DFT results

A pair of substitutional Co and P atoms on the Cu sublattice of cubic Cu (Fm-3m) (separated by 2.44 Å, their lattice sites by 2.53 Å, 4 host atoms adjacent to both, 108-site supercell) was studied in r²SCAN (remark: this method missed its lab check on indium's pairs in Cu and Ag; a lower filling of the d orbitals may be missing), where its binding energy (positive if they attract) equals -0.004 eV.

The Al-F pair (Al on Ru's site and F off-centre on a vacant Ru site) in Ru (P63/mmc) (96-site supercell, 1.86 Å apart, on lattice sites 2.65 Å apart, sharing 2 host neighbours, F beside 2 Ru) was studied in r²SCAN (remark: this method missed its lab check on indium's pairs in Cu and Ag; may include binding to the vacancy beside F; the interaction reaches far, so further shells and periodic images may matter), where its binding energy (positive if they attract) equals 0.761 eV.